DFT results

Nb in Im-3m, #229, Ir_{i} migration | PBEsol on r2SCAN geometries (remark: not checked against measurements) | solution energy at the highest saddle point, relative to bulk Ir 2.36 eV
Si2W in I4/mmm, #139, Fe_{i} migration | RPBE on r2SCAN geometries (remark: not checked against measurements; may not be converged with the cell's size; a lower path may be missing) | solution energy at the highest saddle point, relative to bulk Fe 6.06 eV
W in Pm-3n, Rh migration by the interstitial mechanism | optB86b-vdW on r2SCAN geometries (remark: not checked against measurements) | solution energy at the highest saddle point, relative to bulk Rh 6.85 eV